Computed values

the reaction CoCl2* → CoCl* + Cl* on Co/Si-terminated CoSi(100) precovered with 13.7 Si per nm², 1.17 nm² cell / optB88-vdW//rev-vdW-DF2 (remark: the same calculation in rev-vdW-DF2 missed its lab check on clean surfaces' barriers; it may split as it lands; the saddle has no imaginary mode on a rigid slab) / intrinsic activation energy of the surface step, from the adsorbed reactant 0.02 eV
the reaction CH3N(CH2)CH2CH2N(CH3)CH3* → CH3N(CH3)CH2CH2N(CH2)CH2* + H* on Co/Si-terminated CoSi2(110) / RPBE//rev-vdW-DF2 (remark: the barrier may be too low, as DFT didn't follow the whole path) / intrinsic activation energy of the surface step, from the adsorbed reactant 1.17 eV
loss of one O atom from adsorbed MoOI₄ to the surface, forming MoI₄* and O*, on Si-terminated Mo₅Si₃(110) / rev-vdW-DF2 (remark: this method missed its lab check; the barrier may be far too high, as the path may not begin at the reactant's lowest pose) / intrinsic activation energy of the surface step, from the adsorbed reactant 0.82 eV / ETS − E(gas-phase reactant) -3.76 eV
the reaction OH* → H* + O* on Rh(100) / r2SCAN+rVV10//rev-vdW-DF2 (remark: the same calculation in rev-vdW-DF2 missed its lab check) / intrinsic activation energy of the surface step, from the adsorbed reactant 0.95 eV